Computed values

1. Mg₂La₃Au₃Sn [#38], zinc atom occupying a magnesium lattice site, 1 in 8: BEEF-vdW density of electronic states g(E) within roughly 0.4 eV on either side of the Fermi level 0.676 states/eV per atom